DFT results

transition-state theory on rev-vdW-DF2//r²SCAN+rVV10 (no better than guessing on published processes) gives the initial uptake of MoCl5 after the inhibitor pyrrole (100 Pa; a full layer wherever it stays) on bare W(110) vs. amorphous Si$_{3}$N$_{4}$ (4.3 nm⁻² NH$_{2}$, 4.3 nm⁻² NH) (at 10 Pa precursor) (remark: this method missed its lab check on sticking probabilities; first steps on ideal surfaces, not a film's selectivity; one patch of a glass that a learned potential made; the slab has a lower form; this approach missed its lab check on selectivity; uptake on Si3N4 is rough; uptake on W(110) is rough) a log10 of the uptake rate on W(110) over that on Si3N4 (250 °C) of 0.0.